First-principles data

reaction Rh(acac)* → Rh* + acac* on Rh(111), acac: acetylacetonate by optB88-vdW//rev-vdW-DF2 (remark: the same calculation in rev-vdW-DF2 missed its lab check; the saddle has no imaginary mode on a rigid slab) -> reaction barrier measured from the adsorbed reactant 0.59 eV
the reaction SiCl* → Cl* + Si* on Si-terminated CoSi2(111) by r2SCAN+rVV10//rev-vdW-DF2 (remark: the same calculation in rev-vdW-DF2 missed its lab check) -> reaction barrier measured from the adsorbed reactant 0.96 eV
C$_2$H$_4$* → 2 CH$_2$* on Pt(111) by rev-vdW-DF2 (remark: this method missed its lab check) -> reaction barrier measured from the adsorbed reactant 1.97 eV, TS energy vs. gas-phase reactant 0.48 eV
CH$_3$CH(CH$_3$)NC(CH$_3$)NC(CH$_2$)CH$_3$* -> CH$_3$C(CH$_2$)NC(CH$_3$)NC(CH$_3$)CH$_3$* + H* on δ-Ni$_2$Si(100) with Ni termination, in the b < a < c setting by RPBE//rev-vdW-DF2 -> reaction barrier measured from the adsorbed reactant 1.17 eV
reaction CpH* → (Cp)* + H* on Ru/Si-terminated CsCl-type RuSi(110) by RPBE//rev-vdW-DF2 -> reaction barrier measured from the adsorbed reactant 1.00 eV, TS energy vs. gas-phase reactant 0.90 eV
reaction cyclo[CCCHCHCHCH]* → CHCHCHCHCC* on Mo/N-terminated β-Mo2N(001) by rev-vdW-DF2 (remark: this method missed its lab check) -> reaction barrier measured from the adsorbed reactant 1.39 eV
Ta(CH$_3$O)$_3$(NH$_2$)* → Ta(CH$_3$O)$_3$* + NH$_2$* on the N-terminated ε-TaN(10-11) surface by rev-vdW-DF2 (remark: this method missed its lab check) -> reaction barrier measured from the adsorbed reactant 0.86 eV
elementary step *AlH$_2$(N(CH$_3$)$_2$) → *AlH$_2$ + *N(CH$_3$)$_2$ on the Al termination of Al$_3$Ti(110) by optB88-vdW//rev-vdW-DF2 (remark: the same calculation in rev-vdW-DF2 missed its lab check) -> reaction barrier measured from the adsorbed reactant 0.89 eV, TS energy vs. gas-phase reactant -1.34 eV
reaction Al(C2H5)2(EtCp)* → Al(C2H5)(EtCp)* + C2H5* on Al/Ni-terminated NiAl(110) by r2SCAN+rVV10//rev-vdW-DF2 (remark: the same calculation in rev-vdW-DF2 missed its lab check; a bond is so stretched that an adsorbate may be little more than its pieces; the path may not begin at the reactant's pose) -> reaction barrier measured from the adsorbed reactant 0.39 eV
reaction Ti(C6H6)2* → Ti(cyclo[CCHCHCHCHCH])(C6H6)* + H* on Si-terminated TiSi(210) (axes b < c < a) by r2SCAN+rVV10//rev-vdW-DF2 (remark: the same calculation in rev-vdW-DF2 missed its lab check) -> reaction barrier measured from the adsorbed reactant 0.38 eV, TS energy vs. gas-phase reactant -0.72 eV
reaction Mo(PhMe)* → Mo(cyclo[C(CH2)CHCHCHCHCH])* + H* on Mo(110) by optB88-vdW//rev-vdW-DF2 (remark: the same calculation in rev-vdW-DF2 missed its lab check) -> reaction barrier measured from the adsorbed reactant 0.50 eV
reaction Ru(acac)* → Ru(CH3C(O)CC(CH3)O)* + H* on Al-terminated RuAl(100), acac: acetylacetonate by r2SCAN+rVV10//rev-vdW-DF2 (remark: the same calculation in rev-vdW-DF2 missed its lab check; the barrier may be too low, as DFT didn't follow the whole path) -> reaction barrier measured from the adsorbed reactant 1.39 eV
dissociation of adsorbed HCHO into adsorbed HCO and H on W(110) by optB88-vdW//rev-vdW-DF2 (remark: the same calculation in rev-vdW-DF2 missed its lab check) -> reaction barrier measured from the adsorbed reactant 0.37 eV, TS energy vs. gas-phase reactant -2.01 eV
reaction SiH3N(CH3)2* → SiH2N(CH3)2* + H* on Si-terminated ZrSi2(021) (axes c < a < b) by rev-vdW-DF2 (remark: this method missed its lab check; DFT didn't follow the whole path) -> reaction barrier measured from the adsorbed reactant 0.31 eV, TS energy vs. gas-phase reactant -0.86 eV
reaction Ir(C2H4)(acac)* → Ir(acac)* + C2H4* on Ir(111), acac: acetylacetonate by rev-vdW-DF2 (remark: this method missed its lab check; the barrier may be too low, as DFT didn't follow the whole path) -> reaction barrier measured from the adsorbed reactant 0.82 eV
the reaction CH2C(C)CH2* → CH2CCH2* + C* on Al-terminated θ-CuAl2(001) by rev-vdW-DF2 (remark: this method missed its lab check; the surface itself rearranges; the saddle has no imaginary mode on a rigid slab; a much lower path may exist) -> reaction barrier measured from the adsorbed reactant 1.79 eV
the reaction C2* → 2 C* on Sc/Si-terminated ScSi(010) (axes c < a < b) by optB88-vdW//rev-vdW-DF2 (remark: the same calculation in rev-vdW-DF2 missed its lab check) -> reaction barrier measured from the adsorbed reactant 2.50 eV
the reaction SiHBr* → SiH* + Br* on Si-terminated C54-TiSi2(111) by optB88-vdW//rev-vdW-DF2 (remark: the same calculation in rev-vdW-DF2 missed its lab check) -> reaction barrier measured from the adsorbed reactant 0.49 eV
dissociation of adsorbed CH$_2$OH into adsorbed HCHO and H on Ru(0001) by r2SCAN+rVV10//rev-vdW-DF2 (remark: the same calculation in rev-vdW-DF2 missed its lab check) -> reaction barrier measured from the adsorbed reactant 0.79 eV
surface reaction CH$_3$C(C)CH_ads → CH$_3$CC_ads + CH_ads on TaSi$_2$(10-12), Si termination by r2SCAN+rVV10//rev-vdW-DF2 (remark: the same calculation in rev-vdW-DF2 missed its lab check) -> reaction barrier measured from the adsorbed reactant 1.70 eV
decomposition of adsorbed CHCHCC to adsorbed CHCC and adsorbed CH on the Cu(111) surface by RPBE//rev-vdW-DF2 -> reaction barrier measured from the adsorbed reactant 2.02 eV
surface reaction CH$_3$NH(a) → CH$_2$NH(a) + H(a) on the Si termination of hexagonal MoSi$_2$(10-11) by optB88-vdW//rev-vdW-DF2 (remark: the same calculation in rev-vdW-DF2 missed its lab check) -> reaction barrier measured from the adsorbed reactant 1.46 eV
AlH(CH$_3$)$_2$Cl_ads → AlH(CH$_3$)$_2$_ads + Cl_ads on aluminum-terminated Al$_3$Ta(110) by r2SCAN+rVV10//rev-vdW-DF2 (remark: the same calculation in rev-vdW-DF2 missed its lab check) -> reaction barrier measured from the adsorbed reactant 0.40 eV
MoI$_4$_ads → MoI$_3$_ads + I_ads on silicon-terminated Mo$_3$Si(110) by RPBE//rev-vdW-DF2 (remark: it probably has a faster way to split) -> reaction barrier measured from the adsorbed reactant 0.33 eV, TS energy vs. gas-phase reactant -1.71 eV